We ran PBEsol on HfNiPtPd in Pmmm, orthorhombic (remark: without LO-TO splitting) and found that its top zone-centre optical mode is 210 1/cm.